Computed values

When Hf8C5N3 (R-3m) is calculated with r2SCAN, the average Bader charge of Hf is 2.09 e, the average Bader charge of C is -2.18 e and the average Bader charge of N is -1.93 e.
When WRh2Ir (Amm2) is calculated with r2SCAN, the average Bader volume per W atom is 12.7 Å^3, the average Bader volume per Rh atom is 14.1 Å^3 and the average Bader volume per Ir atom is 15.9 Å^3.
When TaNb2Pd (Cmmm) is calculated with r2SCAN, the average Bader volume per Ta atom is 17.9 Å^3, the average Bader volume per Nb atom is 16.2 Å^3 and the average Bader volume per Pd atom is 18.0 Å^3.
We ran HSE06 on AgHg2AsO4 (Pbam) and found that its calculated smallest valence-to-conduction band separation at the same k-point is 1.87 eV, its calculated band gap with SOC is 1.88 eV and its calculated minimum vertical band gap in the presence of SOC is 1.88 eV.
When HfMn3B2 (P6/mmm) is calculated with r2SCAN, the volume-normalised absorption cross-section of a small spherical particle in water over 400–700 nm is 14 μm²/μm³ and the volume-normalised absorption cross-section of a small spherical particle in water over 700–1350 nm is 5.4 μm²/μm³.
When SrRuRh2Ga4 (R-3m) is calculated with r2SCAN, the cell volume per atom is 18 Å³/atom.
When KLiSeF6 (P312) is calculated with HSE06, the calculated smallest valence-to-conduction band separation at the same k-point is 5.81 eV and the calculated band gap with SOC is 5.63 eV.
When AgSbBr6 (P42/m) is calculated with r²SCAN+rVV10, the average Bader charge of Ag is 0.56 e, the average Bader charge of Sb is 1.81 e and the average Bader charge of Br is -0.39 e.
When Ag3MgF7 (C2/m) is calculated with r²SCAN shifted to the HSE06 gap, the refractive index at 589 nm for light polarized at 50° to a is 0.00, the RI at 589 nm (26° from the c axis) is 2.05 and the n (E ∥ b, λ = 589 nm) is 2.23.
When InRuSbO6 (P42nm) is calculated with r2SCAN, the compression modulus is 216 GPa.
We ran r2SCAN on YPSe (P21/m) and found that its cell volume per atom is 21 Å³/atom.
When Co2NiPd (P4/nmm) is calculated with r2SCAN, the Ni atomic magnetic moment μ(Ni) is 0.82 μB and the Pd atomic magnetic moment μ(Pd) is 0.27 μB.
We ran r²SCAN+rVV10 on C10H9I3N2 (P-1) and found that its splitting of the top two valence bands is 0.11 eV.
We ran r2SCAN on Cs2CdU3O12 (R-3m) and found that its cell volume per atom is 19 Å³/atom.
When CoMn(PO4)2 (P21/m) is calculated with r²SCAN+U shifted to the HSE06 gap, the refractive index extrapolated to infinite wavelength is 2.00, the optical dielectric constant is 4.02, the n at 589 nm is 2.20, the static electronic birefringence is 0.115, the 589 nm birefringence is 0.234 and the direct absorption edge (α = 1 μm⁻¹) is 2.23 eV.
When Li13P4N10Cl3 (Fm-3m) is calculated with r2SCAN, the compression modulus is 73 GPa.